Formula; Space group; System; Theory; Remark; Result
O₆P₂Ra; P3̄1m, No. 162; -; PBEsol; -; ΔHf -2.4 eV atom⁻¹
C₃Si₂Zr; Imm2, No. 44; uniaxial strain ∥ [010]: -1.5%; sX-LDA; -; computed band gap Eg 0.8 eV
Rb2KTlI4; P2/m; -; HLE16; doubtful; electron effective mass m* 0.83 m_e
Bi₂CuGa₃Se₂; P4̄m2, No. 115; -; PET-OMat-S (machine-learned potential); -; ΔHf -0.2 eV atom⁻¹